- delafossite AgAlO2 [R-3m], +1.5% uniaxial strain along [11-20], other dimensions held: WC average electron effective mass 0.48 m₀